Within r2SCAN, Sb on the Sn site in YRh3Sn2 in P6mm (sublattice concentration 1/12) is found to have an a-axis lattice constant of 5.684 Å, a c lattice constant of 4.211 Å, an average of the 6 shortest interatomic distances from the doping site of 2.643 Å and an atomic volume change ΔΩ/Ω0 of -0.051 %. Cr on the Hf site in Hf2Ge in I4/mcm (sublattice concentration 1/16) was studied in r2SCAN, where its a-axis lattice constant equals 6.564 Å, its c lattice constant equals 5.286 Å, its average of the 15 shortest interatomic distances from the doping site equals 3.183 Å and its atomic volume change ΔΩ/Ω0 equals -1.091 %. Within r2SCAN, a Ni substitutional (12-fold site) in A15 tungsten (sublattice concentration 1/32) is found to have an a-axis lattice constant of 5.034 Å, an average of the 12 shortest interatomic distances from the doping site of 2.784 Å and an atomic volume change ΔΩ/Ω0 of -1.116 %. Within r2SCAN, Co on the Si site in chalcopyrite magnesium silicon arsenide in I-42d (sublattice concentration 1/10) is found to have an a-axis lattice constant of 5.916 Å, a c lattice constant of 10.67 Å, an average of the 4 shortest interatomic distances from the doping site of 2.319 Å and an atomic volume change ΔΩ/Ω0 of -0.190 %. Within r2SCAN, Hg substituting for Zn in MgLaZnIn in F-43m (1 in 8) is found to have an a-axis lattice constant of 7.341 Å. Cl on the S site in CuIn3P2S2 in P-4m2 (sublattice concentration 1/8) was studied in r2SCAN, where its a-axis lattice constant equals 4.125 Å, its c lattice constant equals 11.29 Å, its average of the 4 shortest interatomic distances from the doping site equals 2.786 Å and its atomic volume change ΔΩ/Ω0 equals 2.327 %. Li on the As site in niobium arsenide in I4_1md (sublattice concentration 1/18) was studied in r2SCAN, where its a-axis lattice constant equals 3.461 Å, its c lattice constant equals 11.76 Å, its average of the 6 shortest interatomic distances from the doping site equals 2.707 Å and its atomic volume change ΔΩ/Ω0 equals 0.083 %. Pd on the Ag site (site 2 of 2) in PtAgO2 in P2/m (sublattice concentration 1/6) was studied in r2SCAN, where its a-axis lattice constant equals 6.172 Å, its unit cell dimension b equals 3.094 Å, its c lattice constant equals 6.356 Å, its average of the 2 shortest interatomic distances from the doping site equals 2.096 Å and its atomic volume change ΔΩ/Ω0 equals -0.558 %.